Calculated properties

ordered Y3SbTe1.5S0.5 [C2/m]
functional: r²SCAN+rVV10
ε2^inter(3 eV): 7.1
ε2^inter(5 eV): 9.2

CsSrCo2Br8 [P-1]
functional: r²SCAN+U+rVV10
energy separation to the next valence band of the same spin: 0.00 eV

auerbakhite (Tl2MnAs2S5)
functional: r2SCAN
elastic constant C11: 37.0 GPa
elastic constant C12: 10.8 GPa
elastic constant C13: 14.4 GPa
elastic constant C22: 35.4 GPa
elastic constant C23: 13.1 GPa
elastic constant C33: 29.3 GPa

Y2Pt9In [P4/mmm]
functional: r2SCAN
ε2^inter(0.5 eV): 54
ε2^inter(0.75 eV): 45
ε2^inter(1 eV): 30
ε2^inter(1.25 eV): 23
ε2^inter(1.5 eV): 20
ε2^inter(2 eV): 30